DFT results

O5 Sc2 Sr2 (No. 123), uniaxial ε_[100] = -3%, ε⊥ = 0
functional: vdW-DF2
me*: 0.77 m0

TiCoP (F-43m)
functional: LDA
second-order elastic constant C44: 124.3 GPa
Poisson's ratio (Hill): 0.270
longitudinal sound speed in the polycrystalline material: 7.877 km s⁻¹
polycrystalline transverse sound velocity: 4.420 km s⁻¹
ΘD (elastic): 626.3 K

stannic oxide (SnO2) (No. 164)
functional: rev-vdW-DF2
formation energy from the elements: -1.64 eV per atom
experimental value: SnO2 (tetragonal, P42/mnm): formation enthalpy = -580.7 kJ/mol (298 K)

barium acetylide (BaC2) (No. 15)
functional: PET-OMat-S (machine-learned potential)
B0: 39 GPa

Co2 Fe1 N1 Pt1 (No. 123), (001) in-plane biaxial strain of -1%
functional: PBEsol
cell length a: 3.701 Å
c: 3.848 Å
calculated density: 12.06 g/cm3
mean nearest-neighbour (NN) spacing: 2.019 Å
distance from iron to the closest atom in its first coordination shell: 1.924 Å
longest Fe bond length in the first coordination shell: 1.924 Å

Ir4NiCu (P3m1)
functional: SCAN
formation energy from the elements: 0.09 eV per atom

Ag1 Al2 Se4 (No. 111), same cell size and shape as AgAl2Te4
functional: MACE-MPA-0 (machine-learned potential)
second-order elastic constant C44: 15.05 GPa
Poisson's ratio (Hill): 0.186
longitudinal sound speed in the polycrystalline material: 3.126 km s⁻¹
polycrystalline transverse sound velocity: 1.941 km s⁻¹
ΘD (elastic): 199.6 K

Lu2CN2O2 (P-3m1)
functional: PBEsol
V/N: 13.0 Å3/atom

InAl3As3P (Amm2)
functional: mTASK
median optical excitation energy: 5.944 eV

Pb3SeTe2 (I4/mmm)
functional: revTPSS
median optical excitation energy: 2.209 eV

Ag3 Al2 In1 Se6 (No. 24)
functional: r²SCAN
me*: 0.15 m0

C10H20MgO12 (No. 2), under 1 GPa
functional: r²SCAN+D3(BJ)
calculated band-gap energy: 3.37 eV

211 MAX phase vanadium aluminum carbide, (11-20) in-plane biaxial strain of -2.4%
functional: PET-MAD-S 1.6 (machine-learned potential)
V/N: 11.4 Å3/atom

Ba1 K1 Sb1 (No. 216)
functional: r²SCAN
V/N: 46.7 Å3/atom

As1 In4 N1 P2 (No. 6), (100) in-plane biaxial strain of -3%
functional: PBEsol
strain-induced change in total energy: 20.23 meV atom⁻¹
average in-plane stress (tensile positive): -4.751 GPa

Ba3Ga2Ge2 (Immm)
functional: HSE06
calculated band-gap energy: 0.00 eV

Bi1 Ge2 Sb1 Se6 (No. 8)
functional: PET-MAD-S 1.6 (machine-learned potential)
remark: without LO-TO splitting
highest optical phonon frequency at Γ: 196 1/cm

C4H6O2Se2 (No. 2)
functional: r²SCAN+D3(BJ)
V/N: 11.4 Å3/atom

Cd2 S1 Te1 (No. 160), R3m site ordering, fraction of unlike pairs = 50%
functional: r²SCAN
V/N: 30.1 Å3/atom

Se1 Te1 Zn2 (No. 8)
functional: PET-OMat-S (machine-learned potential)
ΘD (elastic): 230.2 K

Cr2BiTe6 (P-31m), spins alternating (11-20) planes
functional: PBEsol
N(E) within ~0.4 eV of EF: 0.576 states/eV per atom
max. atomic spin moment ms: 2.647 μ_B
E − E(FM start): 64.22 meV per Cr atom

C1 In1 Sc2 Y1 (No. 123)
functional: WC
N(E) within ~0.2 eV of EF: 0.218 states/eV per atom

Co3 Pd5 (No. 123)
functional: PBEsol
second-order elastic constant C44: 118.6 GPa
Poisson's ratio (Hill): 0.310
longitudinal sound speed in the polycrystalline material: 5.442 km s⁻¹
polycrystalline transverse sound velocity: 2.856 km s⁻¹
ΘD (elastic): 402.6 K

Al6 Cu1 Pt1 Ru1 (No. 99)
functional: MACE-MPA-0 (machine-learned potential)
B0: 121 GPa